First-principles data

pristine Mo(110) compared to a-SiO2 with a surface OH density of 4.1 per nm², initial uptake of MoCl5 after the inhibitor (dimethylamino)trimethylsilane (100 Pa; a layer with a one-molecule gap in each cell wherever it stays), precursor at 10 Pa by transition-state theory on rev-vdW-DF2//r2SCAN+rVV10 (no better than guessing on published processes) (remark: this method missed its lab check on sticking probabilities; first steps on ideal surfaces, not a film's selectivity; one patch of a glass that a learned potential made; the slab has a lower form; this approach missed its lab check on selectivity; uptake on Mo(110) may be too high) => log10 of the Mo(110)/SiO2 uptake rate ratio at 250 °C 8.4